First-principles data

Crystal & System & Theory & Remark & Bader charge of the Zr atom [e] & Total Bader charge of the ligands [e] & Outward displacement of the Zr atom [Å] & Length of the Zr atom's shortest bond to the surface [Å] & Number of the Zr atom's remaining bonds to the surface \\
\hline
fluorinated ($\bar{1}$11) surface of monoclinic ZrO$_2$ with 18.0 F atoms per nm² & top Zr atom (originally bonded to 6 F; already out on the surface, 6.4 Å from its lattice site) carrying 4 NH2 (the surface has 4 F fewer), for a reconstructed variant of the surface, lateral cell area 1.33 nm² & r²SCAN+rVV10 & a state may be metastable; includes a rearrangement of the surface; the surface has many rebuilt forms, and lower ones may exist; the surface is metastable, as it has a lower form & 2.63 & -2.24 & -0.74 & 2.35 & 1 \\